Compound, Symmetry, System, Method, Remark, Result
rhombohedral SiGe7, "R3, No. 146", -, r2SCAN, -, volume 20.7 Å³ per atom
orthorhombic NbAlO4, "P21212, No. 18", -, HSE06, -, calculated band gap 3.77 eV
monoclinic Ni3Ti2, "C2/m, No. 12", -, r2SCAN, -, mean distance from the Ni site to its 12 nearest neighbours 2.602 Å
rhombohedral BiSrCaAsO6, "R3, No. 146", -, PET-MAD-S 1.6 (machine-learned potential), -, elastic constant C44 47.14 GPa; Poisson's ratio (Hill average) 0.319; longitudinal speed of sound in a polycrystal 5.739 km/s; transverse speed of sound in a polycrystal 2.956 km/s; elastic Debye temperature 415.9 K
tetragonal WMo2B2, "P4/mbm, No. 127", -, BEEF-vdW, -, energy of formation -0.35 eV per atom
cubic CdFeCs2C6N6, "Fm-3m, No. 225", under 2 GPa pressure, LAK, -, calculated smallest direct gap 4.712 eV
rhombohedral Ni3Ca2As, "R-3m, No. 166", lattice parameters set to Ca2Rh3As values, HSE06, -, lowest optical phonon at the zone centre (negative if imaginary) 77.64 cm⁻¹
hexagonal V4C2AsSe, "P-6m2, No. 187", -, PET-MAD-S 1.6 (machine-learned potential), -, energy of formation -0.65 eV per atom
tetragonal Mo2Nb, "P4/nmm, No. 129", -, r2SCAN, -, "resistivity times mean free path, ρλ (along c) 10.84 10⁻¹⁶ Ω m²"
monoclinic BiMg4AsN6, "Cm, No. 8", -, PBEsol, -, elastic Debye temperature 486.6 K
tetragonal SnLa4Se2S, "I4/mmm, No. 139", -, r2SCAN+D3(BJ), -, volume 29.3 Å³ per atom
tetragonal In4BaGe2Si, "P4/mmm, No. 123", -, PBEsol, -, energy of formation -0.11 eV per atom
tetragonal Al3CuSb2Te2, "P-4m2, No. 115", -, SOGGA, -, energy of formation -0.12 eV per atom
monoclinic HgAgPSe4, "Pc, No. 7", -, PBEsol, -, volume 24.1 Å³ per atom
hexagonal InAuZr, "P63mc, No. 186", -, HSE12s, without LO-TO splitting, top optical phonon 187 cm⁻¹
Sr2RuH6, Fm-3m, -, r2SCAN, -, calculated band gap 2.58 eV
orthorhombic VSc3O4Br4, "Fmm2, No. 42", under 6 GPa pressure, DD-RSH-CAM, -, net moment 0.17 μB per atom
tetragonal Ga2In2Ba, "I4/mmm, No. 139", under 6 GPa pressure, AM05, -, density of states within about 0.2 eV of the Fermi level 0.206 states/eV per atom
orthorhombic Sn2Zn4AuCuLa2, "Amm2, No. 38", -, HSE06, -, density of states within about 0.4 eV of the Fermi level 0.335 states/eV per atom; highest zone-centre vibration of the computed cell 217.1 cm⁻¹
rhombohedral TiYP2, "R-3m, No. 166", -, r2SCAN+SOC, -, energy of formation -1.50 eV per atom
tetragonal MnCuYGe2, "I-4m2, No. 119", uniaxial strain ε = +0.75% along [110], PBEsol, -, net moment 0.62 μB per atom
monoclinic CaMg2I6, "C2/m, No. 12", -, r2SCAN+D3(BJ), -, lowest optical phonon at the zone centre (negative if imaginary) 36.52 cm⁻¹
tetragonal Ga2BaPo4, "I422, No. 97", -, HSE06, -, energy of formation -0.74 eV per atom
cubic NiMoTiHf, "F-43m, No. 216", -, r2SCAN, -, resistivity at 300 K 13.2 μΩ cm
Sr2ZnS2F2, P-4m2, -, SevenNet-l3i5 (machine-learned potential), -, volume 19.6 Å³ per atom
monoclinic ZrCs2Br5Cl, "Cm, No. 8", -, PBEsol, -, energy of formation -1.86 eV per atom
cubic OsSrRb2O6, "Fm-3m, No. 225", -, PBEsol, without LO-TO splitting, top optical phonon 832 cm⁻¹
rhombohedral CdCN2, "R-3m, No. 166", uniaxial strain ε = -0.75% along [11-20], HSE06, -, calculated smallest direct gap 3.700 eV
cubic GaCd3Au4Mg4, "P-43m, No. 215", -, r2SCAN, -, lowest optical phonon at the zone centre (negative if imaginary) 56.07 cm⁻¹
orthorhombic Ni2Sc2Ge, "Immm, No. 71", under biaxial strain of +2% in the (010) plane, AM05, -, density of states within about 0.2 eV of the Fermi level 0.769 states/eV per atom
tetragonal V2LuYO8, "I-4, No. 82", lattice parameters set to LuInV2O8 values, HSE06, without LO-TO splitting, top optical phonon 896 cm⁻¹
CaPd3Au2, P6/mmm, -, PET-OMat-S (machine-learned potential), -, shear modulus (Hill average) 42.05 GPa; Young's modulus (Hill average) 111.4 GPa; elastic constant C11 150.1 GPa; elastic constant C12 72.25 GPa; elastic constant C13 77.26 GPa; elastic constant C33 216.3 GPa